Computed values

compound, case, method, remark, result
amorphous SiO2 surface with an OH density of 4.1 nm⁻², "reaction CF3C2H4SH → C3H4F3S* + H* (by S-H scission, opening one of the surface's Si-O bonds), 1.45 nm² cell", r2SCAN+rVV10, this method missed its lab check on barriers; a lower path may exist; one patch of a glass that a learned potential made; the slab has a lower form, activation barrier (from the adsorbed state) 1.58 eV; transition-state energy (relative to the separated reactants) 0.76 eV
"Si0.5Ge0.5(100)-(2×1), with one F on each dimer atom", "etch step F2(g) → F (on a further Ge and a further Si) + F (on the site's own Si), with the surface's Ge-Si parted (the first reaction of F2 near the Si-Ge dimer bond of (*Ge)2(*GeF)SiF), at a site where one Ge atom starts bonded to F at 1.74, Si at 2.40, Si at 2.41, Si at 2.46 Å, 1.22 nm² cell", HSE06-D3(BJ)//r2SCAN+rVV10, r2SCAN+rVV10 missed its lab check on barriers; another bond may react more easily; one random arrangement of the alloy; the saddle may be that of another motion, activation barrier (from the adsorbed state) -0.02 eV; transition-state energy (relative to the separated reactants) -0.02 eV; reverse barrier 6.59 eV; overall barrier (largest rise from any state to a later one) 0.00 eV
Si(100)-2×1 with the dangling bond of every dimer atom saturated by one Br, "etch step (*Si)2(*SiBr)SiBr + HCl(g) → (*Si)2SiBrCl + *SiHBr (HCl breaking the Si-Si dimer bond), 1.18 nm² cell", r2SCAN+rVV10, this method missed its lab check on barriers, activation barrier (from the adsorbed state) 2.07 eV; transition-state energy (relative to the separated reactants) 1.87 eV; reverse barrier 1.44 eV; overall barrier (largest rise from any state to a later one) 2.07 eV
bare TiN(100), "reaction [C4H12NSi]* + Mo(NMe2)4 → NMe2* + [C4H12NSi]Mo(NMe2)3* (Mo(NMe2)4 = tetrakis(dimethylamido)molybdenum) at a full inhibitor layer of bis(dimethylamino)dimethylsilane (bound by SiMe2(NMe2)2 → SiC4H12N* + C2H6N*; 1.1 per nm²), 1.78 nm² cell", rev-vdW-DF2//r2SCAN+rVV10, "not checked against measurements; a higher saddle may lie on the way; from a constrained structure, not a true saddle; its electronic state is in doubt", activation barrier (from the adsorbed state) 4.17 eV
pristine Pt(111), "reaction C5H14NSi* + H2 → SiMe3(NMe2) + H* at a full inhibitor layer of (dimethylamino)trimethylsilane (bound by SiMe3(NMe2) → SiC5H14N* + ½ H2; 1.8 per nm²), 1.67 nm² cell", RPBE//r2SCAN+rVV10, r2SCAN+rVV10 missed its lab check on layers' densities and losses, activation barrier (from the adsorbed state) 0.40 eV; transition-state energy (relative to the separated reactants) 0.57 eV; largest barrier from a minimum on the path itself 0.75 eV; reaction energy (from the separated reactants to the adsorbed products) -0.48 eV; reaction energy (from the separated reactants to the separated products) -1.42 eV; desorption energy of the gaseous product -0.93 eV
porous methylated silica glass (SiCOH) containing two CH3 groups per three Si (modeled by Si27C18O45H54), "reaction Si-CH3 + H2O → Si-OH + CH4 of one molecule with one Si-CH3 bond, at the bond with the lowest transition state found", rev-vdW-DF2 on r2SCAN+rVV10 geometries, "barely checked against measurements; the glass is a bond-switching model; probably about 0.2 eV too low, to judge by coupled cluster on molecules", activation barrier (from the molecule's lowest state beside the bond) 1.83 eV
hydroxylated monoclinic ZrO2(-111) with 4.5 bridging OH nm⁻², "reaction C5H7O2* + H2 → Hacac + H* at a full inhibitor layer of acetylacetone (enol) (bound by Hacac + OH* → C5H7O2* + H2O; 3.0 per nm²), 1.33 nm² cell", optB88-vdW//r2SCAN+rVV10, r2SCAN+rVV10 missed its lab check on layers' densities and losses, activation barrier (from the adsorbed state) 2.29 eV; transition-state energy (relative to the separated reactants) 2.20 eV; reaction energy (from the separated reactants to the adsorbed products) 1.96 eV; reaction energy (from the separated reactants to the separated products) 2.85 eV; desorption energy of the gaseous product 0.88 eV
"strained Ge(001)-2x1:H (−3.0% in-plane, negative for compression)", "reaction H* + H* → H2(g) (recombinative desorption; both atoms leave one Ge atom) with both atoms from the first of two neighbouring top atoms that aren't dimerised (GeH-H and GeH-H), 2.41 nm² cell", RPBE//r2SCAN+rVV10, r2SCAN+rVV10 missed its lab check on barriers, activation barrier 1.54 eV; reverse barrier (from the adsorbed products) 0.73 eV
hydroxylated monoclinic HfO2(-111) with 2.3 terminal and 2.3 bridging OH/nm², "reaction O-H* + AlMe3 → O-AlMe2* + CH4 (first ligand exchange), 1.31 nm² cell", rev-vdW-DF2//r2SCAN+rVV10, r2SCAN+rVV10 missed its lab check on barriers, activation barrier (from the adsorbed state) 0.54 eV; transition-state energy (relative to the separated reactants) -1.12 eV; reverse barrier (from the adsorbed products) 1.78 eV
"β-Si3N4(0001) (OH: 6.0 nm⁻², NH: 6.0 nm⁻²)", "etch step (*N)2(*NH)Si(OH) + HF(g) → (*N)2(*NH)SiF + H2O(g) (HF replacing OH, with a neighbouring group of the surface as the proton's relay), 1.50 nm² cell", RPBE//r2SCAN+rVV10, "r2SCAN+rVV10 missed its lab check on barriers; a higher saddle may lie on the way; the saddle covers only a later part of the step; the surface is metastable, as it has a lower form", activation barrier (from the adsorbed state) 1.95 eV; transition-state energy (relative to the separated reactants) 1.68 eV
Cu2O(100) with 5.6×10¹⁴ cm⁻² bridging OH (copper native oxide model), "reaction EtOH → OEt* + H* (by O-H scission; EtOH = ethanol), 1.43 nm² cell", optB88-vdW//r2SCAN+rVV10, r2SCAN+rVV10 missed its lab check on barriers, activation barrier (from the adsorbed state) 0.69 eV; transition-state energy (relative to the separated reactants) -0.07 eV
bare Mo(110), "reaction FC6H4NH2 → C6H5FN* + H* (by C-H scission), 1.12 nm² cell", optB88-vdW//r2SCAN+rVV10, r2SCAN+rVV10 missed its lab check on barriers, activation barrier (from the adsorbed state) 0.90 eV; transition-state energy (relative to the separated reactants) -1.87 eV
bare Cu(111), "reaction CH3O3S* + H2O → MeSO3H + OH* at a full inhibitor layer of methanesulfonic acid (bound by MeSO3H → CH3SO3* + ½ H2; 5.4 per nm²), 1.48 nm² cell", r2SCAN+rVV10, this method missed its lab check on layers' densities and losses; includes a rearrangement of the surface; other bonds change too, activation barrier (from the adsorbed state) 0.77 eV
otherwise bare Al0.5Ga0.5N(10-10), "reaction H* + H* → H2(g) (recombinative desorption) at two bonded surface atoms (Ga-H and N-H), 1.27 nm² cell", rev-vdW-DF2//r2SCAN+rVV10, r2SCAN+rVV10 missed its lab check on barriers; one random arrangement of the alloy, activation barrier 2.36 eV; reverse barrier (from the adsorbed products) 0.75 eV
"a-Si2N2O (NH2: 1.7 nm⁻², OH: 3.4 nm⁻², NH: 3.4 nm⁻²)", "reaction NH2* + aniline → NHPh* + NH3, 1.18 nm² cell", HSE06-D3(BJ)//r2SCAN+rVV10, r2SCAN+rVV10 missed its lab check on barriers; a lower path may exist; its edge-sharing tetrahedra may be unusually reactive; one patch of a glass that a learned potential made; the slab has a lower form, activation barrier (from the adsorbed state) 1.65 eV; transition-state energy (relative to the separated reactants) 0.75 eV
unpassivated clean GaN(10-10) surface, "reaction AsH3(g) → AsH2* + H* (dissociative adsorption; AsH2 goes to the Ga atom and H to the N atom) at two bonded surface atoms (bare Ga and bare N), 1.32 nm² cell", r2SCAN+rVV10, this method missed its lab check on barriers; a higher saddle may lie on the way, activation barrier (from the adsorbed state) 0.76 eV; transition-state energy (relative to the separated reactants) -0.11 eV; reverse barrier 2.44 eV